compound	space group	case	functional	remark	result
layered hexagonal Al0.67Sc0.33N (layers constrained to be planar) co-doped with 8.33% Be on the cation sublattice and 8.33% O on the anion sublattice	-	stress-free, one quasi-random Al28Sc16Be4N44O4 cell	r²SCAN+rVV10	not checked against measurements	lattice constant a 3.387 Å; lattice constant c 4.331 Å
bond cleavage in adsorbed SiI3N(C(CH3)(NCH(CH3)2))(CH(CH3)2) yielding the adsorbates iPr-amd and SiI3 on silicon-terminated NiSi2(111)	-	iPr-amd: N,N'-diisopropylacetamidinate	harmonic transition-state theory on rev-vdW-DF2	this method missed its lab check on barriers; a lower, chelated state may have been missed	log10 of the forward rate constant in s⁻¹ (200 °C) -4.4; log10 of the forward rate constant in s⁻¹ (300 °C) -1.5; log10 of the forward rate constant in s⁻¹ (400 °C) 0.6
step in which adsorbed CH3CH and adsorbed O react to give adsorbed CH3C and adsorbed OH on Co(0001)	-	-	r²SCAN+rVV10//rev-vdW-DF2	the same calculation in rev-vdW-DF2 missed its lab check; its magnetic state may differ from rev-vdW-DF2's	activation barrier from the separately adsorbed reactants 1.10 eV
ZnInGaO4	R3m	oxygen monovacancy (V_O), ordered model, (1 Zn + 3 In)-coordinated O site, neutral	HSE06 hybrid DFT	a lower structure may have been missed; this charge state may not be the stable one	distance from the vacant site to Zn (the nearest Zn) 1.76 Å; distance from the vacant site to In (the nearest In) 2.14 Å; distance from the vacant site to In (the 2nd to 3rd nearest In) 2.16 Å
Si0.5Ge0.5(100)-(2×1), with one H on each dimer atom	-	recoil ejection of GeH from the surface, kick 25° from the outward normal at a random open azimuth to the group GeH as a whole, which has 2 Ge-Ge and 1 Ge-Si bonds to the surface and whose Ge lies 1.45 Å below the highest atom, 1.22 nm² cell at 0 K, one trajectory after a recoil of 8.49 eV	r²SCAN molecular dynamics	-	gain in potential energy (at 12.76 fs) 1.02 eV; gain in potential energy (at 25.32 fs) 2.75 eV; gain in potential energy (at 42.85 fs) 4.26 eV; gain in potential energy (at 62.13 fs) 4.57 eV; gain in potential energy (at 87.62 fs) 5.85 eV; gain in potential energy (at 119.79 fs) 6.49 eV
the aqueous cleavage of the Sn-O bond of Sn(OH)3-OZn(OH)(H2O)2 (a cluster model of an oxide of In, Ga, Zn or Sn, such as IGZO or ITO) by acid hydrolysis with H3O⁺	-	3 further explicit waters, etchant at 1 mol/L, hydrolysis	ωB97M-V/SMD//B3LYP-D4	this method missed its lab check; includes the metal's uptake of water; the metal may hold too few waters; forms with a further bridge, which can be much lower, were left out	Gibbs energy of the reactant complex relative to the separated reactants (25 °C) -114.3 kJ/mol; Gibbs energy of the transition state relative to the separated reactants (Sn-O breaks, 25 °C) -38.2 kJ/mol; Gibbs energy of the product complex relative to the separated reactants (25 °C) -85.6 kJ/mol
Cu–Ta pair (neutral atoms, isolated)	-	lowest electronic state found, the interaction energy over the bare nuclei's repulsion	scalar-relativistic r²SCAN	not checked against measurements; lacks spin-orbit coupling, which matters here	screening function (1.6 Å apart) 0.000338; screening function (1.8 Å apart) 6.23e-05; screening function (2 Å apart) -7.91e-05; screening function (2.2 Å apart) -0.000148
*ScBr2 → *ScBr + *Br on the Al/Sc-terminated Al3Sc(111) facet	-	-	harmonic transition-state theory on RPBE//rev-vdW-DF2	-	log10 of the forward rate constant in s⁻¹ (200 °C) 2.5; log10 of the forward rate constant in s⁻¹ (300 °C) 4.3; log10 of the forward rate constant in s⁻¹ (400 °C) 5.5; log10 of the backward rate constant in s⁻¹ (300 °C, per site at unit coverages) 11.8
gas-phase reaction CuI⁻ → Cu⁻ + I	-	-	ωB97M-V//ωB97X-D3(BJ)	not checked against measurements; includes a large, rough spin-orbit shift	dissociation energy at 0 K 3.03 eV
a single Ru adatom on Cu(110) under 1.5% of biaxial compression	-	-	transition-state theory on r²SCAN+rVV10	not checked against measurements	rate per path of hopping in the second easiest direction (25 °C) 2.4e-20 s⁻¹; rate per path of hopping in the second easiest direction (100 °C) 7.4e-14 s⁻¹; rate per path of hopping in the second easiest direction (250 °C) 1.9e-06 s⁻¹; rate per path of hopping in the second easiest direction (400 °C) 0.024 s⁻¹
aqueous conversion of [Ce(HO2)3(H2O)4]⁺ (roughly bicapped square antiprismatic, singlet, ligand bound by 3 O and 3 OH, protonated at coordinated O ×3) to [Ce(HO2)3(H2O)2]⁺ (dodecahedral, singlet, ligand bound by 3 O and 3 OH, protonated at coordinated O ×3)	-	balanced by liquid water; ligand, in any protonation state: peroxide	PBE0-D3(BJ)/SMD//B3LYP-D4 with no outer waters	not checked against measurements	standard Gibbs energy change at 25 °C 3.7 kJ/mol
amorphous indium gallium zinc oxide with an atomic ratio of In:Ga:Zn = 4:2:3	-	O atom (neighbours In at 2.10 Å (which has 6 O), In at 2.15 Å (5 O), In at 2.27 Å (6 O), In at 2.28 Å (5 O); 2.4 Å from the defect) at interstitial H (charge -1; as H on metal; nearest metals In at 1.8 Å, In at 2.0 Å, Ga at 2.1 Å, In at 2.6 Å and In at 3.5 Å)	HSE06 ΔSCF on r²SCAN geometries	not checked against measurements; a learned potential made the glass; usually not the lowest form at this charge; without the cell's charged background, about 0.2 eV higher per unit of positive charge	core-level O 1s binding-energy shift (relative to its element's mean in the defect-free film) -0.52 eV
O-site N dopant in amorphous InGaZnO (In/Ga/Zn = 2/1/2)	-	at an O site originally bonded to Zn at 1.93 Å, Zn at 1.93 Å, In at 2.16 Å, In at 2.22 Å	r2SCAN meta-GGA	a learned potential made the glass; not checked against measurements, and a related check on crystals missed; a single hole may be bound too weakly; one site in one model	transition level below conduction band (+1/0) 0.89 eV; transition level below conduction band (0/-1) 0.59 eV; transition level above valence band (+1/0) 0.32 eV; transition level above valence band (0/-1) 0.61 eV
amorphous Ga-Zn mixed oxide with a molar Ga-to-Zn ratio of 1:5	-	Zn atom (bonded to 3 O; to 4 O without the defect; 1.92 Å from the defect) at an O vacancy (charge 0; the missing O was bonded to 4 Zn; nearest metals Zn at 1.6 Å, Zn at 1.7 Å, Zn at 1.7 Å, Zn at 1.9 Å and Zn at 3.7 Å)	HSE06 on r²SCAN geometries	such values missed their lab check; a learned potential made the glass	quadrupole coupling C_Q of ⁶⁷Zn 20.7 MHz
aluminum-doped HfO2, monoclinic P21/c polymorph, 6.25% cation-site substitution, 1.56% of O sites vacant as compensation	-	clamped to the polar phase's (111) plane at +1% biaxial strain, in its own lowest orientation, one quasi-random Hf30Al2O63 cell	r2SCAN meta-GGA	not checked against measurements; the monoclinic phase is strongly distorted	mean static permittivity (at fixed strain) 25.9; static permittivity normal to the film (at fixed strain, with its long axis at about 55° to the film's normal, its twofold axis at about 55° to the film's normal and the normal within its acute angle) 20.7; mean optical permittivity 4.42; lowest principal static permittivity (at fixed strain) 16.8; middle principal static permittivity (at fixed strain) 24.3; highest principal static permittivity (at fixed strain) 36.8
B3-type GaN with cation-site occupancies of 25% Mg and 25% Hf	-	stress-free, one quasi-random Ga24Mg12Hf12N48 cell	HSE06 on r²SCAN+rVV10 geometries	this method missed its lab check	calculated band gap (counting any defect levels) 2.66 eV
reaction Rh(hfac)(CO)2(g) + 1/2 BH3(g) → Rh(s) + 1/2 BH2OC(CF3)(CHC(CF3)(O))(g) + 1/2 Hhfac(g) + 2 CO(g)	-	Hhfac: hexafluoroacetylacetone (enol), hfac: hexafluoroacetylacetonate	CCSD(T) with measured sublimation enthalpies	-	reaction enthalpy at 298 K -0.24 eV
Pca2₁ HfO2 with 3.12% Y on cation sites and 1.56% F on anion sites	-	stress-free, one quasi-random Hf31YO63F cell, uniform polarization reversal through the tetragonal structure	DFT (PBEsol)	the same calculation in r2SCAN+rVV10 missed its lab check; real films switch at far lower fields	intrinsic coercive field from the path's steepest slope (forward) 18.4 MV/cm; intrinsic coercive field from the path's steepest slope (backward) 17.5 MV/cm
one Sb atom on defect-free freestanding single-layer 1H-TaS2	-	at the transition state for passing through	rev-vdW-DF2	-	deformation energy of the sheet 6.45 eV
antiparallel bilayer of PtS2 on GaS midway between AbbA BaC and AbbA CbA stacking	-	sites lettered from the bottom, anions in capitals, strained to a common lattice	DFT-LDA	not checked against measurements	energy relative to AbbA BaC stacking 13.41 meV per unit cell; interlayer spacing between the facing atomic planes 3.023 Å; electrostatic potential step (vacuum above minus below) -160.2 mV
Mo–Au pair (neutral atoms, isolated)	-	lowest electronic state found, positive if the Au end is positive	scalar-relativistic r²SCAN	-	dipole moment (0.35 Å apart) -1.96 D; dipole moment (0.4 Å apart) -0.26 D; dipole moment (0.45 Å apart) -0.44 D; dipole moment (0.5 Å apart) -2.80 D; dipole moment (0.6 Å apart) -6.67 D; dipole moment (0.7 Å apart) -1.52 D
monoclinic ZrO2	P2_1/c	O-site vacancy, on the O site with 3 Zr neighbours at a mean 2.09 Å, net spin 0 μB at charge +2 and 1 μB at charge +1	HISS	the host also self-traps holes; such values missed their lab check	vertical emission energy if radiative (hole capture at charge +1) 3.05 eV; vertical photoionization energy (hole release from charge +2) 5.49 eV
Li2AgSn	F-43m	r2SCAN structure	HSE06 hybrid DFT	-	ballistic conductance per area (across the (001) plane) 0.612 ×10¹⁵ S/m²; ballistic conductance per area (across the (110) plane) 0.611 ×10¹⁵ S/m²; ballistic conductance per area (across the (111) plane) 0.626 ×10¹⁵ S/m²
an isolated pair of neutral P and La atoms	-	lowest electronic state found, classical scattering by the repulsive part of the potential, by centre-of-mass energy	scalar-relativistic CCSD(T)	not checked against measurements; less sure, as one determinant describes the pair poorly	momentum-transfer cross section (at 100 eV) 4.67 Å²; momentum-transfer cross section (at 300 eV) 2.74 Å²; momentum-transfer cross section (at 1000 eV) 1.33 Å²